DFT-PBEsol gives a neutral O interstitial in willemite-II Si3N4 (I-43d) (28-atom cell) a largest shift of a host atom of 0.511 Å. DFT (r2SCAN) gives neutral interstitial silicon in ordered Sn0.25Ge0.375Si0.375 (Pm, monoclinic) (32-atom cell) a largest shift of a host atom of 0.760 Å.